the gas-phase reaction Si(OCH3)3(CH2CH2CH3) + cyclo[OSiH2OSiH2OSiH2OSiH2] → Si(OCH3)2(CH2CH2CH3)(OSiH2OSiH2OSiH2OSiH2OCH3) (second reactant: a molecular model of a siloxane ring of four Si; surface modeled: silica) was studied in transition-state theory with Eckart tunneling on ωB97M-V//ωB97X-D3(BJ) (remark: not checked against measurements), where its log₁₀ reaction probability per collision (100 °C, high-pressure limit) equals -19.4, its log₁₀ reaction probability per collision (200 °C, high-pressure limit) equals -17.0, its log₁₀ reaction probability per collision (300 °C, high-pressure limit) equals -15.5 and its log₁₀ reaction probability per collision (400 °C, high-pressure limit) equals -14.3.

The reaction AsH3(g) → AsH2* + H* (dissociative adsorption; AsH2 goes to the Ga atom and H to the As atom) at two top atoms that surface each other across a trough (bare Ga and bare As) on clean GaAs(110) (1.35 nm² cell) was studied in r2SCAN+rVV10, where its As-Ga internuclear distance across the new bond in the optimized product structure equals 2.45 Å and its H-As internuclear distance across the new bond in the optimized product structure equals 1.51 Å.

Within r2SCAN ΔSCF, an O atom (neighbours Zn at 1.93 Å (which has 4 O), Ga at 1.95 Å (4 O), Zn at 2.11 Å (5 O), In at 2.22 Å (6 O); 3.79 Å from the defect) at interstitial H (charge -1; as H on metal; nearest metals Ga at 1.9 Å, In at 1.9 Å, Ga at 3.2 Å, Ga at 3.2 Å and Ga at 3.4 Å) in amorphous InGaZnO4 (remark: not checked against measurements; a learned potential made the glass; usually not the lowest form at this charge; includes a lasting rearrangement of the glass; without the cell's charged background, about 0.2 eV higher per unit of positive charge) is found to have a ΔBE(O 1s) relative to the O mean in the defect-free film of -0.57 eV.

the product complex of the gas-phase oxygen transfer Ru(C6H6) + N2O → RuO(C6H6) + N2 (triplet) was studied in ωB97X-D3(BJ), where its N-O bond length (bond that breaks during the reaction) equals 3.57 Å, its N-O MBO (bond broken on reaction) equals 0.00, its ruthenium–oxygen distance for the bond that the reaction forms equals 1.77 Å and its MBO(Ru–O) for the bond formed during the reaction equals 1.50.